r2SCAN+rVV10 run on polar orthorhombic HfO₂ (space group Pca2_1) with 6.25% of the cations replaced by Sr and 6.25% by W, σ = 0, single SQS configuration, Hf₂₈Sr₂W₂O₆₄ (remark: not checked against measurements) finished: ⟨ε∞⟩ = 4.83
r2SCAN+rVV10 run on centrosymmetric tetragonal P42/nmc HfO₂ with Se on 1.56% of the anion positions, variable-cell relaxation to zero stress, Hf₃₂O₆₃Se supercell (remark: not checked against measurements; the tetragonal cell is distorted, and is tetragonal only on average; the cell is held, and may deform if free) finished: ⟨ε∞⟩ = 4.77
DFT (r2SCAN) run on Mg/W co-doped tetragonal ZrO₂ (P42/nmc) with 6.25% Mg and 6.25% W on the cation sites, σ = 0, single SQS configuration, Zr₂₈Mg₂W₂O₆₄ (remark: not checked against measurements; the tetragonal cell is distorted, and is tetragonal only on average) finished: ⟨ε∞⟩ = 4.99
DFT (PBEsol) run on monoclinic P21/c phase of HfO₂ with 1.56% of the O atoms removed for charge compensation and 6.25% of the cations replaced by Y, layer by layer, in adjacent cation planes normal to the b axis of the ferroelectric phase, variable-cell relaxation to zero stress, Hf₃₀Y₂O₆₃ supercell (remark: not checked against measurements) finished: ⟨ε∞⟩ = 4.88